Simulation summary

Compound, System, Theory, Lowest zone-center optical phonon frequency (negative if imaginary) [1/cm]
open-framework silicon (Si24), strained +2.25% in shear between [010] and [001], SevenNet-0 (machine-learned potential), 52.98